Ta(CH3)3Cl(ads) → Ta(CH3)2Cl(ads) + CH3(ads) on the Al-terminated (110) surface of Al3Ta at a C2H5 precoverage of 2.9 nm⁻², periodic surface cell of 1.4 square nanometres by r²SCAN+rVV10//rev-vdW-DF2 (remark: the same calculation in rev-vdW-DF2 missed its lab check on clean surfaces' barriers; the saddle has no imaginary mode on a rigid slab) → forward barrier E_a,fwd, referenced to the adsorbed reactant 1.04 eV, reverse activation energy relative to the separately adsorbed products 0.99 eV
2H-WS2 (No. 194), W-site Ti, 2H polytype, at the measured lattice, charge 0, atom: W with 6 S at 2.39 to 2.40 Å, 3.2 Å from the defect by r²SCAN ΔSCF (remark: such values missed their lab check, which had only other elements) → change in tungsten 4f binding energy from its perfect-crystal value -0.33 eV, initial-state component of the tungsten 4f XPS chemical shift, referenced to the defect-free host -0.24 eV, screening contribution to the W 4f binding-energy shift with respect to the pristine crystal -0.09 eV
bare (0001)-oriented β-Si3N4 surface, intact adsorbed SiHMe3, at a coverage of 0.67/nm² by r²SCAN on r²SCAN+rVV10 geometries (remark: the surface is metastable, as it has a lower form; at best metastable, as a reacted form is lower) → E_vac(with adsorbate) − E_vac(without adsorbate) -0.92 eV
formation of CH2CH2OH* and H* from CH3CH2OH* on the Rh(111) slab with Cp preadsorbed at a surface density of 1.9 nm⁻², periodic surface cell of 1.57 square nanometres by rev-vdW-DF2 (remark: this method missed its lab check on clean surfaces' barriers) → forward barrier E_a,fwd, referenced to the adsorbed reactant 0.72 eV, reverse activation energy relative to the separately adsorbed products 0.72 eV
amorphous indium gallium zinc oxide with an atomic ratio of In:Ga:Zn = 1:1:2, Ga atom (with a share of the trapped electrons; neighbours O at 1.85, 1.90 and 1.92 Å; nearest metal Zn at 2.57 Å; 1.43 Å from the defect) at an O vacancy (charge 0; the missing O was bonded to 1 Ga and 3 Zn; nearest metals Ga at 1.4 Å, Zn at 1.7 Å, Zn at 1.7 Å, Zn at 2.3 Å and Zn at 3.3 Å) by DFT (r2SCAN) (remark: a learned potential made the glass) → number of s electrons gained within the atom's sphere on introducing the defect 0.07
MgZn3Se4 (No. 215), interstitial H atom, chemically ordered alloy, elemental reservoirs (Δμ_i = 0 for all species) by r²SCAN with HSE06 band edges (remark: a lower state may be missing; not checked against measurements) → midgap formation energy 1.17 eV, equilibrium charge state for a mid-gap Fermi level 1 e
CdTe:Li (F-43m, N_Li = 4.5×10²⁰ cm⁻³, 3.12% of Cd sites), neutral dopant repeated periodically, cell clamped at the dopant-free r2SCAN+rVV10 lattice, SO coupling ignored by DFT (r2SCAN) (remark: not checked against measurements) → v_doped/v_undoped (band velocity at the Fermi surface, supercell folding corrected) 0.97, retained spectral weight (unfolded band, Fermi surface) 98 %, Li-projected weight of the band at E_F 0.2 %, site-projected band weight at the Fermi surface (replaced atom, before doping) 0.5 %
TaN (No. 225), free-standing 1.02 nm diameter [110] nanowire, wire stoichiometry Ta12N12, 24 atoms in the 1D unit cell by RPBE on rescaled r²SCAN geometries → maximum magnetic moment per atomic site 0.40 μB, lowest signed atom-resolved magnetic moment (positive along the largest moment) -0.04 μB, net total of the atom-resolved magnetic moments (24-atom cell) 0.74 μB